Simulation summary

Compound & Space group & Case & Theory & Remark & Result \\
\hline
Mg3Zn4Te7 & R3m & - & DFT-r2SCAN & - & lowest Γ-point phonon frequency excluding acoustic modes (imaginary reported as negative) 21.92 cm-1; mean κ$_{lat}$ (T = 300 K) 9.378 W/m·K; phonon thermal conductivity perpendicular to the c-axis at 300 K 9.831 W/m·K; mean phonon thermal conductivity κ$_{ph}$ at 300 K, excluding phonon-isotope scattering 9.730 W/m·K \\
ordered SbSe$_{0.5}$S$_{1.5}$ & Cm, No. 8 & - & r²SCAN+D3(BJ) & - & mean nearest-neighbour (NN) separation for selenium 2.239 Å; mean nearest-neighbour (NN) separation for sulfur 2.375 Å \\
CaMg$_{2}$S$_{3}$ & P-3m1, No. 164 & - & optB88-vdW & - & conduction-band effective mass 0.50 m₀ \\
Co$_{2}$Ge$_{2}$HfZn & P-3m1, No. 164 & - & TPSS & - & DOS within ~0.2 eV of E$_{F}$ 0.728 states/eV per atom \\
ordered W$_{0.5}$Mo$_{0.5}$C & Amm2, No. 38 & - & DFT-HSE06 & doubtful: it includes the strain energy of another functional's geometry & formation energy -0.20 eV per atom \\
Cd5S2SeTe2 & C2/m & - & MACE-MPA-0 (machine-learned potential) & - & bulk modulus B 41 GPa \\
beta-Sn & I4$_{1}$/amd, No. 141 & (100) plane strained biaxially by +1.6%, remaining dimensions unchanged & DFT (LDA) & - & lowest Γ-point phonon frequency excluding acoustic modes (imaginary reported as negative) 47.08 cm-1 \\
AlAs$_{4}$GaInY & Pm, No. 6 & - & DFT-r2SCAN & - & mean first-shell distance at the As site 2.561 Å \\